formula  system  theory  remark  result
OH-covered monoclinic HfO2(-111) (2.3 terminal OH nm⁻², 2.3 bridging OH nm⁻²)  band of the symmetric C-H stretch of CH3 bonded to O (3 modes per cell) at the reacting site after the step O-H* + Hf(OMe)4 → O-Hf(OMe)3* + MeOH, lateral cell size 1.3 nm²  r²SCAN+rVV10  not checked against measurements; the product may have lower forms  IR intensity per cell with the field normal to the surface 130 km/mol
thermal ALD of Rh on Rh(211) from Rh(C2H4)2(acac), then HCOOH  doses: 10 Pa for 2 s then 100 Pa for 10 s, with 5 s purges, acac: acetylacetonate  a mean-field microkinetic model on rev-vdW-DF2 (worse than guessing on published processes)  this model missed its lab check; every site acts as a step edge in the model; the model has no sink for the precursor's carbon, so any that stays limits growth; the precursor may go on decomposing, so the real window may end far lower; the film may be impure  T_min of the ALD window (scan range 50–400 °C) 325 °C